Simulation summary

## orthorhombic Ba₂NO₃Re (Cmcm, orthorhombic)
HSE06 hybrid DFT results
calculated energy gap: 0.00 eV